DD-PBE0 on HSE06 geometries run on bixbyite In2O3 (Ia-3), C on O's site next to Sn on In's site, charge 0, spin 1/2, on the In site with 6 O at a mean 2.18 Å, about C1 symmetry, nucleus: In with 1 C at 2.15 Å and 5 O at 2.19 to 2.29 Å, 2.15 Å from the atom with the most spin finished: quadrupole coupling eQVzz/h of ¹¹⁵In = -334 MHz, net spin on the atom (in its Voronoi cell) = 0.002 electrons